Simulation summary

* HfSeTe, sheet: HSE06 (remark: doubtful) E_vac − E_CBM 4.66 eV
* α-cristobalite SiO2 (space group P41212), (001) surface, 7.0 Å film: GGA-PBEsol E_vac − E_CBM 4.48 eV [measured: SiO2 (amorphous): electron affinity 0.9 eV (298 K)]
* Ga2SeS (space group P6_3mc, #186), sheet, 3 ML: PBE+D3 (remark: doubtful) E_vac − E_CBM 3.40 eV
* TiSi3C4 (space group P3m1, #156), (11-20) face, 4.7 Å slab: HSE06 E_vac − E_CBM 4.48 eV
* wurtzite aluminum nitride (space group P6_3mc, #186), (10-10) face, 10.8 Å slab: PBE+D3(BJ) E_vac − E_CBM 3.06 eV [measured: AlN (wurtzite, P63mc): electron affinity 1.9 eV (298 K)]
* B2 rubidium bromide, (110) face, 11.5 Å slab: GGA-PBEsol E_vac − E_CBM 1.55 eV
* Cs2Se3 (space group Cmc2_1, #36), (100) face, 12.2 Å slab: PW91 E_vac − E_CBM 3.56 eV
* MoSTe (space group P-3m1, #164), sheet, 2 ML: HSE06 E_vac − E_CBM 4.93 eV